## Ba2AuSe in Cmcm
r2SCAN results
a-axis length: 4.586 Å
lattice parameter b: 25.98 Å
length of lattice vector c: 4.787 Å

## (010) Ga2MnWO8 surface in Cmmm, 10.0 Å film
PBEsol+U results
remark: doubtful: it includes the strain energy of another functional's geometry
surface energy γ: 0.38 J m-2

## (110) CrCu8 surface in I4/mmm, 10.8 Å film
HISS results
remark: doubtful: it includes the strain energy of another functional's geometry
surface energy γ: 1.42 J m-2

## (010) La2RuFeSi4 surface in Amm2, 10.5 Å film
r2SCAN results
remark: doubtful
density of states within about 0.2 eV of the Fermi energy: 0.424 states/eV per atom
spin polarization near the Fermi level: -7.00 %
maximum local spin moment: 2.495 μ_B

## (001) NbRh surface in P2_1/m, 9.7 Å film
GAM results
remark: doubtful: it includes the strain energy of another functional's geometry
surface energy γ: 2.50 J m-2

## Au3Ag4Sn2 in C2/m
PET-OMAD-S (machine-learned potential) results
E_f: -0.07 eV atom⁻¹

## NiCu4 in I4/mmm, neutral Cu vacancy (V_Cu) (next to 8 Cu and 4 Ni), 25-atom cell
HISS results
density of states within about 0.4 eV of the Fermi energy: 0.291 states/eV per atom

## (100) Zr3SnN surface in Cmcm, 5.1 Å film
r2SCAN+rVV10 results
density of states within about 0.2 eV of the Fermi energy: 0.764 states/eV per atom

## Sr2Ga2TaNbO10 in P-1
SevenNet-0 (machine-learned potential) results
atomic volume: 14.2 A^3/atom

## (100) SrMg2Rh2 surface in P4/mbm, 3.9 Å film
r2SCAN results
mean nearest-neighbour (NN) spacing: 2.574 Å
extent of the slab's atomic coordinates along the surface normal: 3.203 Å
minimum nearest-neighbour distance: 2.555 Å

## FrCoF3 in P6_3/mmc, neutral Co vacancy (V_Co), 30-atom cell, from the pure elements
r2SCAN results
remark: doubtful: the run may have ended in a false, metastable or unconverged electronic or spin state
energy of formation: 1.41 eV

## (11-20) W2TiSiC4 surface in P3m1, 8.0 Å film
optPBE-vdW results
ionization potential: 4.68 eV

## RbIn5S8 in C2/m, As-on-S substitution (As_S) (site 2 of 4), 12.5% As
PBEsol results
computed max. energy gap near EF: 0.237 eV
computed HOMO-LUMO gap: 0.000 eV

## Au2AgIn in I-4m2
PBEsol results
elastic Debye temperature θD: 175.4 K

## TaCoCuAl in F-43m, Mn-on-Co substitution (Mn_Co), 1 in 8
PBEsol+SOC results
remark: doubtful: the moment doesn't fit the electron count, so bands are partly filled on this k-mesh
computed HOMO-LUMO gap: 0.000 eV

## Y2Ni3MnGe4 in C222
PBEsol+DMFT results
remark: not the ground state
largest local d moment surviving at long times in the paramagnet: 2.942 μ_B
max. instantaneous d moment: 3.256 μ_B

## Zr2Ti3Si4 in P21/c
PBEsol results
elastic Debye temperature θD: 606.6 K

## (100) ThCr2Si2-type HoFe2Si2 surface, 3.9 Å film
PBEsol results
mean nearest-neighbour (NN) spacing: 2.387 Å
minimum nearest-neighbour distance: 2.310 Å

## (010) CaAs2 surface in P2_1/m, 3.8 Å film
SevenNet-0 (machine-learned potential) results
surface energy γ: 0.38 J m-2

## NbWS3Se in P2_1/m, two-dimensional structure, 1 layer
HSE06+D3(BJ) results
density of states within about 0.2 eV of the Fermi energy: 0.298 states/eV per atom

## (010) CaMg5Cu2 surface in Immm, 12.3 Å film
r2SCAN+rVV10 results
remark: doubtful
density of states within about 0.2 eV of the Fermi energy: 0.574 states/eV per atom

## BiSeBr in P63mc, sheet, 4 layers
HSE12 results
computed band gap Eg: 1.36 eV
measured: bulk BiSeBr (Pnma): optical gap 1.54 eV (light polarised E perpendicular to c)

## Ga5P2AsSb2 in C2, Ge-on-P substitution (Ge_P) (site 1 of 2), 1 in 6
HSE06 results
computed max. energy gap near EF: 0.760 eV
computed HOMO-LUMO gap: 0.000 eV

## Ni2As in Fm-3m, (111) surface, 9.3 Å film
HSEsol results
remark: doubtful: it includes the strain energy of another functional's geometry
surface energy γ: 0.93 J m-2